At the DFT-PBEsol level, Mg4Au3Cu in R-3m shows a lowest Γ-point phonon frequency excluding acoustic modes (imaginary reported as negative) of 49.72 cm-1.